Compound & Space group & System & Theory & Remark & Result \\
\hline
conversion of the ring species cyclo[C(CH$_2$CH$_3$)CH$_2$CH$_2$CHCHCH]* to cyclo[C(CH$_2$CH$_3$)CH$_2$CHCHCHCH]* with release of H* onto Mo(321) & - & - & harmonic transition-state theory on optB88-vdW//rev-vdW-DF2 & the same calculation in rev-vdW-DF2 missed its lab check on barriers & 200 °C forward rate constant, log10(k/s⁻¹) 9.0; 300 °C forward rate constant, log10(k/s⁻¹) 9.8; 400 °C forward rate constant, log10(k/s⁻¹) 10.3; lg(k$_{rev}$/s⁻¹) at 300 °C, site-normalised, unit coverages 4.1; log10 γ at 300 °C, γ = reaction probability per gas-surface collision 0.0 \\
near-interface V_O for SiO$_2$ on the polar c-plane faces of 4H-SiC & - & 4.3 Å into the amorphous SiO2 from interface 2, the C face, (000-1), of 4H-SiC against SiO2, at a site bonded to 2 Si & r2SCAN & one site in one model; shallow levels aren't counted & energetically favoured defect charge q throughout the energy gap of 4H-SiC 0.00 e \\
hexagonal ScBe$_5$ & No. 191 & r2SCAN structure & r2SCAN & - & product of bulk resistivity and electron mean free path for current along a, with constant mean free path 11.8 ×10⁻¹⁶ Ω m²; c-axis ρ₀λ figure of merit in the constant-mean-free-path approximation 11.5 ×10⁻¹⁶ Ω m²; ρλ product (constant mean free path, from the direction-averaged conductivity) 11.7 ×10⁻¹⁶ Ω m² \\
aqueous reaction of the OH⁻ ion with Ti(OH)$_3$–OSi(OH)$_3$ (a molecular model of titanium silicate) to cleave the Ti–O linkage & - & 3 further explicit waters, etchant at 1 mol/L, hydrolysis & ωB97M-V/SMD//B3LYP-D4 & this method missed its lab check; includes the metal's uptake of water; the metal may hold too few waters; forms with a further bridge, which can be much lower, were left out & E$_{elec}$(RC) rel. to isolated reactants -145.3 kJ/mol; E$_{el}$(product complex) − E$_{el}$(separated reactants) -121.1 kJ/mol \\
interstitial N in a heterostructure of monoclinic HfO$_2$(010) between Pt(111) electrodes & - & 1.2 Å from the electrode's outer plane at interface 1, 9.4×10¹³ per cm² & PBEsol & one site in one model; only its sign was checked against measurements & change in the barrier to electrons at the gate electrode (positive when the effective work function goes up) 0.02 eV \\
180-degree domain wall on (11-20) in R3c-phase LiNb$_{0.364}$Ta$_{0.636}$O$_3$ & - & the Y wall, one random arrangement of 220 sites & PBEsol on r2SCAN+rVV10 geometries & not checked against measurements & domain wall energy per unit area 91 mJ/m²; mean energy barrier for one-step propagation of a planar domain wall 24 mJ/m² \\
gas-phase reaction GaBr3(NH3) → GaBr3 + NH3 & - & - & a collision-limit estimate on ωB97M-V//PBE0-D3(BJ) & not checked against measurements & log10 k$_∞$ (s⁻¹), upper bound, 200 °C 4.0; log10 k$_∞$ (s⁻¹), upper bound, 300 °C 6.3; log10 k$_∞$ (s⁻¹), upper bound, 400 °C 7.9 \\
bare Cu(111) & - & Cl atom (bonded to 3 Cu of the surface) of reacted ZnCl2 (split into ClZn (on Cu) and Cl (on Cu)), coverage 1.14 per nm² & r2SCAN on r2SCAN+rVV10 geometries & other products may be lower & Q$_{Bader}$ of Cl (ground state) -0.52 e; final-state Bader charge of Cl, including the core-hole charge -0.02 e; adsorbate Bader electron gain in the core-hole state (overstates charge transfer) 0.54 \\
F-terminated α-Al$_2$O$_3$(0001) (15.3 F/nm²) & - & reaction Al(OCH3)3* → Al vacancy + Al(OCH3)3(g) at a top Al atom (originally bonded to 3 O and 3 F), 1.37 nm² cell & ωB97M-V//r2SCAN+rVV10 & not checked against measurements; a state may be metastable & E$_{des}$ of the etch product 5.49 eV \\
cubic boron phosphide & - & $\mathrm{Ni_{B}}$ center & r2SCAN & this charge state isn't settled & nickel Bader net charge at a total defect charge of -1 -0.07 e \\
gaseous Hf(NEtMe)4 & - & - & PBE0-D3(BJ) & - & shortest centre–ligand Hf–N bond length 2.036 Å; upper end of the range of central Hf to ligand N distances 2.048 Å; IAO net atomic charge on the central hafnium atom 1.36 e; Bader charge of the central Hf atom 2.45 e \\
gaseous Ta(CH3)3Cl2 & - & 10 Pa in 100 Pa of N2 & unimolecular rate theory on PBE0-D3(BJ) & the same calculation in ωB97M-V missed its lab check on main-group rates; faster routes may be missing & log10 of the summed rate of all one-step unimolecular decomposition pathways in s⁻¹ at 100 °C -8.5; log10 of the summed rate of all one-step unimolecular decomposition pathways in s⁻¹ at 200 °C -3.7; log10 of the summed rate of all one-step unimolecular decomposition pathways in s⁻¹ at 300 °C -0.6; log10 of the summed rate of all one-step unimolecular decomposition pathways in s⁻¹ at 400 °C 1.6; T(k$_{tot}$ = 0.01 s⁻¹) for one-step unimolecular decomposition 250 °C \\
hexagonal Mg$_3$Pt & No. 194 & r2SCAN structure & LAK + Boltzmann transport with a constant relaxation time & the same calculation in r2SCAN missed its lab check on Hall coefficients for a constant mean free path; a component's sign depends on the scattering that is assumed & ordinary Hall coefficient R$_0$ at 295 K in a weak field parallel to a (negative for electron-like carriers) 0.891 ×10⁻¹⁰ m³/C; normal Hall coefficient at 295 K in a weak magnetic field parallel to c (negative for n-type conduction) 2.52 ×10⁻¹⁰ m³/C; ordinary ⟨R$_H$⟩ (295 K, B → 0, orientation average) 1.43 ×10⁻¹⁰ m³/C \\
free-standing (010) slab of antipolar orthorhombic (Pbca) Hf$_{0.5}$Zr$_{0.5}$O$_2$ with 6 cation layers & - & indexed on a 10.0 × 5.2 × 5.1 Å cell, Hf and Zr in alternate planes, at +1.5% biaxial strain, bare & LDA on r2SCAN+rVV10 geometries & not checked against measurements & surface energy γ (mean of both faces, relative to the equally strained crystal) 1.77 J/m2; excess energy over the strain-free bulk monoclinic polymorph (P21/c) 547.6 meV per cation; E$_{bulk}$(parent crystal, same strain) − E$_{bulk}$(monoclinic P21/c, unstrained) 66.9 meV per cation; magnitude of the vacuum-level step across the film 0.03 eV \\
pair of neutral Se and Sb atoms in vacuum & - & lowest electronic state found, relative to the separate atoms & scalar-relativistic CCSD(T) & not checked against measurements & energy relative to the separated atoms at R = 0.35 Å 7012.1 eV; energy relative to the separated atoms at R = 0.8 Å 524.5 eV; energy relative to the separated atoms at R = 0.9 Å 320.3 eV; energy relative to the separated atoms at R = 1 Å 200.2 eV; energy relative to the separated atoms at R = 1.1 Å 128.8 eV; energy relative to the separated atoms at R = 1.2 Å 84.46 eV \\
the gas-phase dissociative electron attachment e⁻ + SiPhCl3 → SiCl3 + Ph⁻ & - & - & r2SCAN-D4//ωB97X-D3(BJ) & not checked against measurements & thermochemical onset at 0 K 3.15 eV \\
OH-terminated m-HfO$_2$(-111) (terminal OH: 2.3 nm⁻², bridging OH: 2.3 nm⁻²) & - & C atom (bonded to 2 H, C and Ga; one of 2 alike) of intact adsorbed GaEt3, coverage 0.76 per nm² & HSE06 ΔSCF on r2SCAN+rVV10 geometries & its lab check passed, but had no case like this & C 1s XPS peak position on a binding-energy scale zeroed at the adsorbate-free surface's vacuum level and calibrated with one measured line 288.31 eV \\
gaseous Zn2(S2CNEt2)2(Et)2 in the saturated vapor over solid Zn2(S2CNEt2)2(Et)2 & - & molecular crystal, space group P21/c, 2 formula units per primitive cell & r2SCAN-D4//rev-vdW-DF2 & the same calculation in rev-vdW-DF2 missed its lab check on differences between like compounds; melting and decomposition are ignored; this method overstates metal-organics' vapor pressures, on average over tenfold & mole fraction in the saturated vapor at a total pressure of 1 Torr 0.00056 \\
cubic Au (gold) & No. 225 & vanadium replacing gold at the intrinsic stacking fault on the (111) plane & PBEsol on r2SCAN geometries & not checked against measurements & segregation energy at the site closest to the fault plane (negative = bound) 0.078 eV; segregation energy at the lowest-energy site near the fault (negative = bound) 0.004 eV \\
a free-standing (-111) film of 6 cation layers cut from monoclinic (P21/c) Hf0.5Zr0.5O2 & - & Hf and Zr in alternate planes, bare, doped with 1 La for Hf and 1 interstitial H per 44 Å² cell, dopants in the outermost cation layer & PBEsol on r2SCAN+rVV10 geometries & not checked against measurements & solution energy relative to hexagonal La$_2$O$_3$, H$_2$O and monoclinic HfO$_2$ -1.714 eV per La; dopant-induced shift in the vacuum-level step ΔE$_{vac}$ (dopant side minus far side) -1.25 eV \\
HfPdGa & P-62c & r2SCAN structure & PBEsol & - & ballistic conductance per unit area across the (0001) plane 0.320 ×10¹⁵ S/m²; ballistic conductance per unit area across the (10-10) plane 0.100 ×10¹⁵ S/m²; ballistic conductance per unit area across the (11-20) plane 0.104 ×10¹⁵ S/m²; ballistic conductance per unit area across the (10-11) plane 0.227 ×10¹⁵ S/m² \\
diamond cubic silicon & No. 227 & ($\mathrm{In_{Si}}$–$\mathrm{C_{i}}$) defect complex, charge 0, spin 1/2, about Cs symmetry & PBEsol on HSE06 geometries & sensitive to the k-mesh & spin population summed over all C atoms 0.21 electrons; spin population summed over all In atoms 0.01 electrons; spin population summed over all Si atoms 0.79 electrons \\
polar orthorhombic (Pca21) ZrO2 with Sc on 12.5% of the cation sites and compensating vacancies on 3.12% of the O sites & - & stress-free, one quasi-random Zr28Sc4O62 cell, single domain, axis 1 the long one and 3 along the polarization as counted from fluorite & r2SCAN+rVV10 & the polar phase is strongly distorted; functionals disagree widely & piezoelectric tensor component e33 at fixed internal coordinates 0.51 C/m2; internal-strain contribution to the piezoelectric constant e33 -0.54 C/m2 \\
NH$_2$-functionalized α-cristobalite SiO$_2$(101) (4.9 groups nm⁻²) & - & reaction N-H* + RuO4 → N-RuO3(OH)*, 1.63 nm² cell & optB88-vdW//r2SCAN+rVV10 & not checked against measurements; the slab has a lower form; the surface is metastable, as it has a lower form & energy of the adsorbed products relative to the separated reactants, with surface annealing 0.31 eV \\
In-doped rocksalt Al$_{0.75}$Sc$_{0.25}$N with 2.08% of the cation sites substituted & - & stress-free, one quasi-random Al35Sc12InN48 cell & PBEsol & the same calculation in r2SCAN+rVV10 missed its lab check & total energy difference with respect to the wurtzite phase 93.9 meV per formula unit \\
In$_2$O$_3$ in the amorphous state & - & O atom (bonded to 4 In at 2.11 to 2.40 Å), defect-free, quenched sample 4 & r2SCAN with semicore states & such values missed their lab check; a learned potential made the glass & nuclear quadrupole coupling constant C_Q of ¹⁷O -1.99 MHz \\
the (11-24)[1-100] symmetric tilt grain boundary in hcp Re & - & - & r2SCAN + Landauer transport & this method missed its lab check; may not be converged & Sharvin-corrected specific resistance 1.12 fΩ m²; electron reflection coefficient R (mean) 60.1 %; area-normalised Landauer conductance, G/A 0.5361 ×10¹⁵ S/m² \\
decomposition of the HF adsorbate to F and H adatoms on silicon-terminated TaSi$_2$(10-12) & - & - & optB88-vdW//rev-vdW-DF2 & not checked against measurements & reaction energy with each species adsorbed separately -1.38 eV \\
gaseous SeH(SMe)⁻ & - & doublet, anion of: hydrido(methanethiolato)selenium & ωB97X-D3(BJ) & - & Hirshfeld atomic charge of Se -0.47 e; charge from Hirshfeld population analysis on the lone H bound to the central Se -0.02 e; Hirshfeld charge on the methanethiolato ligand -0.51 e; Hirshfeld spin population on the Se atom 0.47; integrated spin density on the monoatomic H ligand of the central Se (Hirshfeld partitioning) 0.01; Hirshfeld spin population on the methanethiolato ligand 0.52 \\
gaseous Ni(CO)2(CNMe)⁻ & - & doublet, anion of: dicarbonyl(methyl isocyanide)nickel & ωB97X-D3(BJ) & - & Hirshfeld atomic charge of Ni -0.19 e; Hirshfeld charge on each CO ligand -0.23 e; Hirshfeld charge on the methyl isocyanide ligand -0.34 e; Hirshfeld spin population on the Ni atom 0.07; Hirshfeld spin population ρ$_s$ of each carbonyl 0.20; Hirshfeld spin population on the methyl isocyanide ligand 0.53 \\
P42/nmc-phase ZrO$_2$ whose cation sites are 6.25% Cd and whose O sites are 3.12% vacant, the vacancies compensating the dopant & - & stress-free, one quasi-random Zr30Cd2O62 cell & r2SCAN+rVV10 & this method missed its lab check & ΔE relative to the polar Pca2_1 phase -11.5 meV per formula unit \\
oxygen vacancy (V_O) close to the interface between amorphous HfO$_2$ and amorphous InGa$_3$Zn$_2$O$_8$ & - & 2.0 Å into the amorphous HfO2 from interface 2, at a site bonded to 3 Hf & HISS & one site in one model; one charge is only metastable; not converged with the cell's size; a charge may be bound only by the small cell; a lower structure may be missing; the same calculation in HSE06 missed its lab check & thermodynamic charge-state transition energy (+2/0) measured from the valence band top of amorphous InGa$_3$Zn$_2$O$_8$ 4.51 eV \\